[PET-OMat-S (machine-learned potential)] tetragonal Ge₂MnNd₂Re [P4̄m2], m/n superlattice, m = 1, n = 1: volume = 21.2 Å³/atom
[MACE-MPA-0 (machine-learned potential)] tetragonal Ni₂Si₂Ti [I4/mmm]: volume = 13.1 Å³/atom